Calculations on LiGeNO [Pmmn] with MACE-MPA-0 (machine-learned potential) yield a formation energy of -1.07 eV/atom.